Computed values

| Compound | Case | Theory | Remark | Result |
|---|---|---|---|---|
| amorphous SiO2 surface bearing 4.1 OH groups per nm² | H2O adsorbed on a full inhibitor layer of butyl(dimethylamino)dimethylsilane (bound by SiMe2(nBu)(NMe2) + H* → SiC6H15* + C2H7N; 2.1 per nm²), 1.45 nm² cell | transition-state theory on ωB97M-V//r2SCAN+rVV10 | r2SCAN+rVV10 missed its lab check on layers' densities and losses; one patch of a glass that a learned potential made; the slab has a lower form | log10 of the molecular desorption rate constant in s⁻¹ at 150 °C 12.3 |
| pristine C54-TiSi2(001) | reaction C6H9* + H2O → hexyne + OH* at a full inhibitor layer of 3-hexyne (bound by hexyne → C6H9* + H*; 2.6 per nm²), 1.57 nm² cell, gas at 10 Pa | transition-state theory on r2SCAN+rVV10 | this method missed its lab check on layers' densities and losses; the slab has a lower form; with estimated vibrations | log₁₀ of the net reaction rate per surface site (s⁻¹) at 150 °C, side reactions ignored -7.2; log₁₀ of the net reaction rate per surface site (s⁻¹) at 250 °C, side reactions ignored -2.3; log₁₀ of the net reaction rate per surface site (s⁻¹) at 350 °C, side reactions ignored -0.2; log₁₀ of the net reaction rate per surface site (s⁻¹) at 450 °C, side reactions ignored 0.8 |
| clean (110) surface of tungsten | reaction C2H5S2* → C2H5S* + S* at a full inhibitor layer of 1,2-ethanedithiol (bound by ethanedithiol → C2H5S2* + ½ H2; 3.4 per nm²), 1.48 nm² cell | optB88-vdW//r2SCAN+rVV10 | r2SCAN+rVV10 missed its lab check on layers' densities and losses | activation barrier 0.24 eV |
| clean (0001) surface of ruthenium | reaction TaCl5 → TaCl4* + Cl* at a full inhibitor layer of butanethiol (bound by BuSH → C4H9S* + ½ H2; 5.7 per nm²), 1.57 nm² cell, gas at 10 Pa | transition-state theory on optB88-vdW//r2SCAN+rVV10 | not checked against measurements; an unconfirmed saddle; the inhibitors move aside, over an unknown barrier; the product can fall back, so it assumes a further step that takes 1 s; with estimated vibrations | log₁₀ of the net reaction rate per surface site (s⁻¹) at 250 °C, side reactions ignored -25.9; log₁₀ of the net reaction rate per surface site (s⁻¹) at 400 °C, side reactions ignored -23.2; log₁₀ of the net reaction rate per surface site (s⁻¹) at 550 °C, side reactions ignored -21.4 |